DFT results

compound	space group	theory	V/N [Å³/atom]
Na₂Se₂O₇	P-1	hybrid DFT (HSE06)	15
Ti₄C	Cmmm	DFT (r2SCAN)	15
MgGeBi₂	P-3m1	r2SCAN+rVV10	28
GaNbSbO5	P-3m1	r2SCAN+rVV10	15
BiPtTiO₆	P-3	r2SCAN+rVV10	12
NiTeSe₅	P2₁/m	r2SCAN+rVV10	24
Bi₄IrO₉	R3	DFT (r2SCAN)	14
Sc₂SiSe₅	P-1	r2SCAN+rVV10	28
Bi₂Mg₁₀Te₇	P2₁	r2SCAN+rVV10	33
CaCrN₂	Fdd2	DFT (r2SCAN)	13
Ga2N	R-3m	DFT (r2SCAN)	14
LuMgTiH₇	Pm	r2SCAN+rVV10	8
NaScTe₂	P-3m1	r2SCAN+rVV10	29
Sc₄B₃Bi	C2/m	DFT (r2SCAN)	17
CoScVS₄	C2/m	r2SCAN+rVV10	18
pyrochlore Cd₂Ru₂O₇	-	DFT (r2SCAN)	12